DFT results

- ZnMgTe₂ (P4̄m2), -1.2% [001] uniaxial strain: PBEsol+D3(BJ) strain-induced change in total energy 0.417 meV/atom, uniaxial stress (+ tensile, − compressive) -0.365 GPa
- Al₂SrC₂ (P3̄m1), -0.5% isotropic strain within the (0001) plane: DFT-PBEsol strain-induced change in total energy 0.738 meV/atom, ⟨σ∥⟩ (tension positive) -1.554 GPa